According to DFT (PBEsol), a Sc-for-Sn substitution (ScSn) in zeta′-Au$_5$Sn (on 1 of 4 sublattice sites) has a density of states N(E) averaged over approximately E$_F$ ± 0.4 eV of 0.311 states/eV per atom.